Computed values

compound	space group	theory	bulk modulus [GPa]
CrGe2	Pnma	r²SCAN	78
Al8Mn4Y	I4/mmm, tetragonal	r²SCAN	96
Ti2NbSb	P4/mmm	r²SCAN	136
MnNi$_4$Al	#12	r²SCAN	181
FeGeSe	#14	r²SCAN	128
BaCa$_2$RuO$_5$	#71	r²SCAN	132
C$_{28}$H$_{18}$N$_6$O$_{10}$Zn$_2$	#2	r²SCAN+rVV10	26
Mn$_5$Fe	#12	r²SCAN	90
Mn$_3$Ni	#225	r²SCAN	111
NaYMgWO$_6$	#4	r²SCAN	141
CsMoO$_3$(IO$_3$)	#33	r²SCAN	35
ordered Mg$_{0.5}$Cd$_{0.5}$S	#156	r²SCAN	60
Ag5Zn2Ga2	P-1	r²SCAN	87
La$_2$AgZn	#123	r²SCAN	50
BaAgBiTe$_3$	#11	r²SCAN+rVV10	34
MnRhSnO6	P42nm	r²SCAN+U	230